Computed values

## ScZrRhCu [F-43m], +2.25% biaxial strain in the (001) plane, other dimensions held
LDA (VWN) results
DOS within ~0.2 eV of E_F: 0.804 states/eV per atom
⟨v_F⟩: 3.698 10⁵ m/s

## copper germanide [P6_3/mmc, hexagonal]
rVV10 results
DOS within ~0.2 eV of E_F: 0.264 states/eV per atom

## LaAg3Ga intermetallic [I4mm, tetragonal]
MS1 results
DOS within ~0.2 eV of E_F: 0.660 states/eV per atom

## lanthanum nickel germanide (La2Ni3Ge) [P-6m2, hexagonal], ε_biax = +0.5% in the (0001) plane
HSE06 results
DOS within ~0.2 eV of E_F: 0.431 states/eV per atom
energy difference ΔE with respect to the unstrained lattice: 0.736 meV/atom
mean in-plane stress σ_∥ (positive = tensile): 0.946 GPa

## LaAgZnAl2 intermetallic [I-4m2, tetragonal]
PBEsol results
DOS within ~0.2 eV of E_F: 0.419 states/eV per atom
isotropic shear modulus μ (Hill approximation): 39.14 GPa
VRH Young's modulus: 101.2 GPa
C11: 137.9 GPa
C12: 38.98 GPa
C13: 65.11 GPa

## PtCu2In intermetallic [I-4m2, tetragonal]
PBEsol results
DOS within ~0.2 eV of E_F: 0.327 states/eV per atom
⟨v_F⟩: 8.461 10⁵ m/s
isotropic shear modulus μ (Hill approximation): 38.15 GPa
VRH Young's modulus: 106.3 GPa
C11: 184.2 GPa
C12: 163.3 GPa

## RhPt intermetallic [R-3m, rhombohedral]
HSE06 results
DOS within ~0.2 eV of E_F: 1.017 states/eV per atom
⟨v_F⟩: 5.168 10⁵ m/s

## VNb4 intermetallic [C2/m, monoclinic]
HSEsol results
remark: doubtful: it relaxed to a cell whose proportions differ from the given one's by over 8%
DOS within ~0.2 eV of E_F: 1.048 states/eV per atom

## BaGa2Si2 [P-3m1], on the lattice of BaAl2Si2
HSE06 results
DOS within ~0.2 eV of E_F: 0.118 states/eV per atom

## ordered W0.5Mo0.5 [Fd-3m, cubic]
MS-B86bl results
remark: doubtful
DOS within ~0.2 eV of E_F: 0.499 states/eV per atom
⟨v_F⟩: 5.209 10⁵ m/s

## Nb2TiSiC4 [P3m1, trigonal], under +4.5% shear between [1-100] and [0001]
HSE06 results
remark: doubtful: the k-mesh, or the interpolation on it, may be too coarse
DOS within ~0.2 eV of E_F: 0.304 states/eV per atom

## zirconium silver oxide (ZrAg5O3) [P31m, trigonal]
PBEsol results
DOS within ~0.2 eV of E_F: 0.152 states/eV per atom
isotropic shear modulus μ (Hill approximation): 8.82 GPa
VRH Young's modulus: 25.68 GPa
C11: 114.9 GPa
C12: 82.04 GPa
C13: 76.88 GPa

## ScCdNi4 intermetallic [F-43m, cubic]
WC results
DOS within ~0.2 eV of E_F: 0.692 states/eV per atom

## Ru3PtAl4 intermetallic [Pmmm, orthorhombic]
r²SCAN+rVV10 results
DOS within ~0.2 eV of E_F: 0.500 states/eV per atom

## NbMo5 intermetallic [P4/mmm, tetragonal]
PBEsol results
DOS within ~0.2 eV of E_F: 0.560 states/eV per atom
isotropic shear modulus μ (Hill approximation): 116.1 GPa
VRH Young's modulus: 303.8 GPa
C11: 468.1 GPa
C12: 166.1 GPa
C13: 159.3 GPa

## ScZrSi4 [F-43m]
r²SCAN+SOC results
DOS within ~0.2 eV of E_F: 0.665 states/eV per atom

## cobalt monosilicide [Immm, orthorhombic]
AM05 results
DOS within ~0.2 eV of E_F: 0.556 states/eV per atom
⟨v_F⟩: 3.028 10⁵ m/s

## Sc3ZnAl2 [P4/mmm], +3% biaxial strain in the (110) plane, other dimensions held
rSCAN results
DOS within ~0.2 eV of E_F: 0.527 states/eV per atom

## Rh2Ni intermetallic [Immm, orthorhombic]
r2SCAN results
DOS within ~0.2 eV of E_F: 1.612 states/eV per atom
⟨v_F⟩: 2.784 10⁵ m/s
isotropic shear modulus μ (Hill approximation): 122.2 GPa
VRH Young's modulus: 317.7 GPa
Voigt-Reuss-Hill Poisson ratio ν_VRH: 0.300
isotropic aggregate V_P: 6.101 km s⁻¹

## ordered Sn0.5Ge2.5C [R3m, rhombohedral], ε_biax = +0.75% in the (0001) plane
HSE06 results
DOS within ~0.2 eV of E_F: 0.060 states/eV per atom
energy difference ΔE with respect to the unstrained lattice: 1.336 meV/atom
mean in-plane stress σ_∥ (positive = tensile): 1.439 GPa

## Mn3Ir intermetallic [Pm-3m, cubic]
LDA results
DOS within ~0.2 eV of E_F: 1.403 states/eV per atom
⟨v_F⟩: 3.336 10⁵ m/s
maximum atom-resolved spin moment: 0.000 Bohr magnetons
near-E_F spin polarization: -1.70 %
measured: ordered moment = 2.6 μB (L12 (AuCu3 type), for Mn)

## barium lanthanum gold arsenide (BaLaAu2As2) [P-3m1, trigonal], at the lattice parameters of BaLaNi2As2
mBEEF results
DOS within ~0.2 eV of E_F: 0.305 states/eV per atom

## TiNbCN [P4mm, tetragonal]
HSEsol+SOC results
DOS within ~0.2 eV of E_F: 0.333 states/eV per atom

## indium yttrium oxide (InYO2) [R-3m, rhombohedral]
HSE06 results
DOS within ~0.2 eV of E_F: 0.133 states/eV per atom

## lanthanum palladium silicide (LaPd2Si) [R-3m, rhombohedral]
LDA results
DOS within ~0.2 eV of E_F: 0.501 states/eV per atom
⟨v_F⟩: 5.856 10⁵ m/s

## Mg2La2Pd intermetallic [I4/mmm, tetragonal], ε_biax = +3% in the (001) plane
PBEsol results
remark: doubtful
DOS within ~0.2 eV of E_F: 0.895 states/eV per atom

## Nb5Ga [P2/m], +0.75% uniaxial strain along [100]
r2SCAN results
DOS within ~0.2 eV of E_F: 0.834 states/eV per atom

## SrGa2Al4 intermetallic [Cmmm, orthorhombic]
r²SCAN+SOC results
DOS within ~0.2 eV of E_F: 0.442 states/eV per atom

## TaW2VP4 [P-6m2]
mBEEF results
DOS within ~0.2 eV of E_F: 0.452 states/eV per atom

## ordered Ge0.5SiSn0.5C [P3m1, trigonal]
PBEsol results
DOS within ~0.2 eV of E_F: 0.169 states/eV per atom
direction-averaged resistivity scaling figure of merit (ρ_0λ): 28.81 10⁻¹⁶ Ω m²
in-plane ρλ product: 24.19 10⁻¹⁶ Ω m²
ρλ along the c-axis: 46.62 10⁻¹⁶ Ω m²

## Ta3WCo2 [Fmm2]
PBEsol results
DOS within ~0.2 eV of E_F: 0.866 states/eV per atom

## YCoGa2 intermetallic [Cmcm, orthorhombic]
HSE06 results
DOS within ~0.2 eV of E_F: 0.563 states/eV per atom